Simulation summary

With DFT-LDA, we obtain for Mg2NiTe3 (space group P6322) (remark: not the ground state; doubtful) an average DOS within approximately ±0.4 eV of the Fermi level of 0.494 states/eV per atom.

Calculations on V3Se (space group No. 223) with HSEsol yield an average DOS within approximately ±0.4 eV of the Fermi level of 0.448 states/eV per atom.